Calculated properties

We ran PBEsol on r2SCAN geometries on dissolved Be in WN (space group Pm-3m) (rich limits set by the pure elements or spontaneous vacancies, ignoring other compounds) (remark: not checked against measurements) and found that its equilibrium E$_a$ for interstitial diffusion from the ground-state site, W-rich is 6.00 eV and its equilibrium E$_a$ for interstitial diffusion from the ground-state site, N-rich is 6.00 eV.